Calculated properties

At the ωB97M-V//ωB97X-D3(BJ) level, the gas-phase dissociative ionization e⁻ + Si(O)Me → SiMe⁺ + O + 2 e⁻ (remark: not checked against measurements) shows a reaction threshold energy from thermochemistry at 0 K of 12.87 eV.

At the ωB97M-V//ωB97X-D3(BJ) level, the gas-phase dissociative ionization e⁻ + WO2(NEtMe)2 → WO2(NEtMe)⁺ (rearranged) + NEtMe + 2 e⁻ (remark: not checked against measurements) shows a reaction threshold energy from thermochemistry at 0 K of 11.90 eV.

According to r2SCAN-D4//ωB97X-D3(BJ), the gas-phase dissociative ionization e⁻ + EtSH → CH2SH + CH3⁺ + 2 e⁻ (parent molecule: ethanethiol) (remark: not checked against measurements) has a reaction threshold energy from thermochemistry at 0 K of 13.32 eV.

According to r2SCAN-D4//ωB97X-D3(BJ), the dissociation of an isolated SeCl4 molecule into SeCl3 and Cl⁻ upon capture of a free electron (remark: not checked against measurements) has a reaction threshold energy from thermochemistry at 0 K of -1.69 eV.